Within hybrid DFT (HSE06), a complex of a magnesium substitutional on silicon and interstitial carbon in 4H-carborundum (on the quasi-cubic site of Si, net spin 0 μB at charge 0 and 1 μB at charge -1) (remark: such values missed their lab check) is found to have a Franck–Condon energy E_FC in final charge state 0, from the ground-state geometry of initial charge state -1 of 0.74 eV, an electron–phonon coupling strength (Huang–Rhys factor) in charge state 0, from the geometry of charge state -1 of 13, a ħω_eff, charge state q = 0, along the 0/-1 configuration coordinate of 53 meV, a Franck–Condon energy E_FC in final charge state -1, from the ground-state geometry of initial charge state 0 of 0.73 eV, an electron–phonon coupling strength (Huang–Rhys factor) in charge state -1, from the geometry of charge state 0 of 10 and a ħω_eff, charge state q = -1, along the 0/-1 configuration coordinate of 67 meV.